Crystal  Space group  Method  Remark  Energy of mixing from SrMg4O5 and SrZn4O5 in the C2/m structure [meV/atom]
SrMg₂Zn₂O₅  C2/m, No. 12  HSE  doubtful: it includes the strain energy of another functional's geometry  -21.35
SrMg₃ZnO₅  Cm, No. 8  MACE-MPA-0 (machine-learned potential)  doubtful: the cell and its end members may not have kept one structure  -14.98